Simulation summary

Within r2SCAN, Mg2Zr3NiIr2Al (space group Amm2) is found to have a number of electrons in occupied 3p states per Al atom of 2.5 and a centroid of the occupied Al 3p PDOS (E_F = 0) of -3.20 eV.